Calculated properties

Q: What does SG4 give for the (100) ordered Sr0.5Ca0.5CrO4 surface (space group I-4m2, tetragonal) (3.7 Å film)?
A: The electron affinity (EA) is 3.87 eV.

Task: estimate the GGA-PBEsol result for LuHOS (space group P21/m, monoclinic).
Answer: formation energy from the elements -2.08 eV atom⁻¹

Q: What does LDA give for the Cd_Al defect (next to 8 Al and 2 Ga) in ordered Al0.5Ga0.5 (space group Amm2, orthorhombic) (1 in 15)?
A: The mean density of states in a window of roughly ±0.4 eV centred on EF is 0.373 states/eV per atom.

Q: What does EAM (force field) give for Ni2Cu2Al3 (space group R3m) (remark: doubtful: it relaxed to a cell whose proportions differ from the given one's by over 8%)?
A: The wavenumber of the lowest-lying optical phonon at the Brillouin zone centre (negative if imaginary) is 42.28 1/cm.

Task: estimate the HSE12s result for a (110) slab of magnesium lanthanum germanide (Mg3La4Ge) (space group P4/mmm, tetragonal) (13.9 Å film) (remark: doubtful: it includes the strain energy of another functional's geometry).
Answer: surface energy per unit area 0.81 J m-2

Q: What does TM give for a neutral Fe interstitial in Na4FeO3 (space group Cc) (48-atom cell)?
A: The highest spin magnetic moment among all atomic sites is 3.321 μB.

Q: What does GGA-PBEsol give for a (100) slab of zirconium zinc sulfide (Zr4Zn2S) (space group C2/m, monoclinic) (4.4 Å film)?
A: The mean density of states in a window of roughly ±0.2 eV centred on EF is 1.141 states/eV per atom.

Task: estimate the HSE result for the (100) surface of Ni2CuIn (space group I-4m2) (7.5 Å film) (remark: doubtful: it includes the strain energy of another functional's geometry).
Answer: surface energy per unit area 1.58 J m-2

Task: estimate the r²SCAN result for the neutral V_O defect (next to 2 Nb) in calcium niobium oxide (Ca2Nb3O8) (space group C2/m, monoclinic) (26-atom cell).
Answer: largest host-atom relaxation distance 0.346 Å

Q: What does PET-OMat-S (machine-learned potential) give for the neutral V_Zn defect in ordered Mg0.5Zn0.5Al2O4 (space group R3m, rhombohedral) (56-atom cell, from the pure elements)?
A: The E_form is 4.59 eV.

Task: estimate the r²SCAN result for SrMg2Ag2Sn2 (space group R-3m).
Answer: mean density of states in a window of roughly ±0.2 eV centred on EF 0.220 states/eV per atom

Task: estimate the r²SCAN result for a (010) slab of potassium strontium zinc sulfide (K2SrZn2S4) (space group C2/m, monoclinic) (4.0 Å film).
Answer: surface energy per unit area 0.39 J m-2

Task: estimate the HSE result for a (100) slab of Mg3Ir2Cu intermetallic (space group Cmmm, orthorhombic) (8.6 Å film) (remark: doubtful: it includes the strain energy of another functional's geometry).
Answer: surface energy per unit area 1.51 J m-2

Q: What does PET-MAD-S 1.6 (machine-learned potential) give for a neutral Zr vacancy (site 3 of 4) in Zr7CN6 (space group C2/m) (42-atom cell, from the pure elements)?
A: The E_form is 2.81 eV.

Q: What does HSEsol give for the Se_Cl defect in francium cadmium chloride (FrCdCl3) (space group P63/mmc, hexagonal) (1 in 18)?
A: The calculated largest gap near EF is 2.393 eV, the calculated HOMO-LUMO gap is 1.603 eV, the M_tot per cell is 1 μB and the highest spin magnetic moment among all atomic sites is 0.537 μB.

Q: What does BEEF-vdW give for a neutral Al-on-W antisite (site 3 of 4) in NbW4AlN6 (space group P3m1) (48-atom cell)?
A: The mean density of states in a window of roughly ±0.4 eV centred on EF is 0.542 states/eV per atom.

Q: What does GGA-PBEsol give for the Cr_Fe defect in oP10-iron tetraboride (1 in 8)?
A: The mean density of states in a window of roughly ±0.4 eV centred on EF is 0.350 states/eV per atom.

Task: estimate the PET-OMat-S (machine-learned potential) result for a neutral Al-on-Ga antisite (site 1 of 2) in InGa6AlN8 (space group P-4m2) (32-atom cell, from the pure elements).
Answer: E_form -1.83 eV

Task: estimate the r²SCAN result for the neutral V_Se defect (next to 2 Cd and 2 Mg) in MgCd2SeTe2 (space group Cm, monoclinic) (36-atom cell, from the pure elements).
Answer: E_form 3.65 eV

Task: estimate the MS0 result for Zr2Ti4MoN7 (space group C2/m) (remark: doubtful: it includes the strain energy of another functional's geometry).
Answer: formation energy from the elements -1.53 eV atom⁻¹

Q: What does PET-OMAD-S+D3(BJ) (machine-learned potential) give for CsSrBiBr6 (space group P312) (remark: doubtful: it relaxed to a cell whose proportions differ from the given one's by over 8%; without LO-TO splitting)?
A: The maximum zone-center phonon frequency (no LO-TO splitting) is 165 1/cm.

Task: estimate the r²SCAN+SOC result for the Ge_Si defect (site 4 of 4) in PtSi4P4 (space group P1, triclinic) (1 in 16) (remark: doubtful: it includes the strain energy of another functional's geometry).
Answer: substitution energy E_sub 0.40 eV

Q: What does GGA-PBEsol give for the neutral V_Rh defect in rhodium zinc antimonide (RhZnSb) (space group F-43m, cubic) (24-atom cell, from the pure elements)?
A: The E_form is 1.14 eV.

Task: estimate the HSE result for the (11-20) surface of Ge2SeTe (space group R3m) (6.1 Å film).
Answer: average distance from each atom to its closest neighbor 2.544 Å, film thickness measured between the outermost atomic centers 4.122 Å and shortest interatomic distance d_min 2.320 Å